[DFT-r2SCAN] PdMoP2 (P63/mmc), neutral Pd vacancy, 32-atom cell, from the pure elements: ΔEf = 1.12 eV
[DFT-r2SCAN] SeTeY2 (P4mm), neutral V(Y) (next to 4 Se and 2 Te), 32-atom cell, from the pure elements: ΔEf = 1.12 eV
[MACE-MPA-0 (machine-learned potential)] Pb2CdSeTe2 (P3m1), neutral Cd-on-Te antisite (next to 6 Pb), 24-atom cell, from the pure elements: ΔEf = 1.44 eV
[r2SCAN+SOC] GaSc5Te4 (I4/m), neutral V(Sc) (next to 1 Ga and 5 Te), 30-atom cell, from the pure elements (remark: doubtful: it includes the strain energy of another functional's geometry): ΔEf = 1.27 eV
[DFT-r2SCAN] AsCuO2, neutral V(O) in a sheet, 32-atom cell, from the pure elements: ΔEf = 3.54 eV
[DFT-PBEsol] La3Ni8Y (Cm), neutral V(La) (next to 1 La, 12 Ni and 3 Y), 36-atom cell, from the pure elements: ΔEf = 0.31 eV
[DFT-r2SCAN] CHf3N5Zr3 (Pmm2), neutral O(i), 24-atom cell, from the pure elements: ΔEf = -0.28 eV
[optB88-vdW] Al3Rh4Ti (P4/mmm), neutral V(Al) (site 3 of 3), 32-atom cell, from the pure elements (remark: doubtful: it includes the strain energy of another functional's geometry): ΔEf = 1.65 eV
[PET-OMAD-S (machine-learned potential)] Pd12SbSc3 (P4/mmm), neutral Pd(Sc) (site 2 of 2), 32-atom cell, from the pure elements: ΔEf = 3.32 eV
[PET-MAD-S 1.6 (machine-learned potential)] AuGa2La (R-3m), neutral Ga(Au), 32-atom cell, from the pure elements: ΔEf = 0.53 eV
[DFT-PBEsol] SnSi3 (Pm), neutral Si vacancy (site 2 of 9), 24-atom cell, Si-rich: ΔEf = 0.68 eV
[DFT-PBEsol] Ca3CoIn3Sn2 (P-62m), neutral In(Ca), 27-atom cell, from the pure elements: ΔEf = 0.99 eV
[PET-MAD-S 1.6 (machine-learned potential)] O3OsPb (I4_1/amd), neutral V(Os), 40-atom cell, from the pure elements: ΔEf = 2.06 eV
[WC] Hf3N8Y5 (R-3m), neutral V(N) (next to 3 Hf and 3 Y), 32-atom cell, from the pure elements (remark: doubtful: it includes the strain energy of another functional's geometry): ΔEf = 4.73 eV
[AM05] Al3As6In5Sb2 (P1), neutral Sb(i), 32-atom cell, from the pure elements (remark: doubtful: it includes the strain energy of another functional's geometry): ΔEf = 3.02 eV
[MACE-MPA-0 (machine-learned potential)] Ca2N3Nb (Cmc2_1), neutral H(i), 36-atom cell, from the pure elements: ΔEf = -0.05 eV